Computed values

a-InZnO (In:Zn = 5:1), O atom (bonded to 4 In at 2.09 to 2.28 Å) (the higher in coupling of 2 such), no defects, quench #5 / HSE06 on r2SCAN geometries (remark: such values missed their lab check; a learned potential made the glass) / NQCC C_Q for ¹⁷O: 2.46 MHz
amorphous oxide with a metal composition of In:Ga:Zn = 1:4:1, O atom (bonded to 2 Ga and 1 Zn; 2.67 Å from the defect) at interstitial H (charge -1; as H on metal; nearest metals Ga at 1.6 Å, Zn at 1.8 Å, Ga at 2.8 Å, Ga at 2.9 Å and In at 3.1 Å) / HSE06 on r2SCAN geometries (remark: such values missed their lab check; a learned potential made the glass; usually not the lowest form at this charge; includes a lasting rearrangement of the glass) / NQCC C_Q for ¹⁷O: 6.46 MHz
a-GaZnO (Ga:Zn = 5:1), O atom (bonded to 1 Ga and 3 Zn; 3.07 Å from the defect) at interstitial H (charge -1; as H on metal; nearest metals Zn at 1.6 Å, Ga at 1.7 Å, Ga at 3.0 Å, Ga at 3.1 Å and Ga at 3.6 Å) / HSE06 on r2SCAN geometries (remark: such values missed their lab check; a learned potential made the glass; usually not the lowest form at this charge) / NQCC C_Q for ¹⁷O: -4.16 MHz
a-InZnO (In:Zn = 2:1), O atom (bonded to 4 Zn; 3.41 Å from the defect) at an O vacancy (charge 0; the missing O was bonded to 1 In and 3 Zn; nearest metals Zn at 1.9 Å, In at 2.2 Å, Zn at 2.3 Å, Zn at 2.3 Å and In at 3.3 Å) / HSE06 on r2SCAN geometries (remark: such values missed their lab check; a learned potential made the glass; includes a lasting rearrangement of the glass) / NQCC C_Q for ¹⁷O: -2.25 MHz
amorphous oxide with a metal composition of In:Ga:Zn = 1:2:1, O atom (bonded to 2 In and 1 Ga; 2.91 Å from the defect) at an O vacancy (charge 0; the missing O was bonded to 1 In and 2 Ga; nearest metals Ga at 1.4 Å, Ga at 1.5 Å, In at 3.3 Å, In at 3.4 Å and Ga at 3.5 Å) / r2SCAN (remark: such values missed their lab check; a learned potential made the glass; includes a lasting rearrangement of the glass) / NQCC C_Q for ¹⁷O: 5.94 MHz / EFG asymmetry parameter η: 0.86
amorphous In-Ga-Zn oxide (In:Ga:Zn = 3:1:1), O atom (bonded to 3 In and 1 Zn; 3.13 Å from the defect) at an O vacancy with one H 2.7 Å away (charge -1; as H on metal; the missing O was bonded to 2 In and 1 Ga; the metals nearest to the vacant site are In at 1.5 Å, Ga at 1.7 Å, In at 2.9 Å, Zn at 3.2 Å and In at 3.3 Å) / LAK on r2SCAN geometries (remark: such values missed their lab check; a learned potential made the glass; metals trap two of the electrons, and in HSE06 such forms are almost never as stable as charge +1; includes a lasting rearrangement of the glass) / NQCC C_Q for ¹⁷O: 2.19 MHz
a-InGaO (In:Ga = 1:1), O atom (bonded to 1 In and 2 Ga; 3.55 Å from the defect) at an O vacancy (charge +2; the missing O was bonded to 3 In and 1 Ga; nearest metals In at 2.4 Å, In at 2.5 Å, Ga at 2.7 Å, In at 2.7 Å and Ga at 3.2 Å) / r2SCAN (remark: such values missed their lab check; a learned potential made the glass; the structure isn't a minimum in HSE06) / NQCC C_Q for ¹⁷O: 5.07 MHz / EFG asymmetry parameter η: 0.13
amorphous In-Ga oxide (In:Ga = 1:5), O atom (bonded to 1 In and 2 Ga; 3.07 Å from the defect) at an O vacancy (charge +2; the missing O was bonded to 1 In and 2 Ga; nearest metals Ga at 2.2 Å, In at 2.3 Å, Ga at 2.7 Å, Ga at 2.9 Å and Ga at 3.3 Å) / HSE06 on r2SCAN geometries (remark: such values missed their lab check; a learned potential made the glass) / NQCC C_Q for ¹⁷O: 5.96 MHz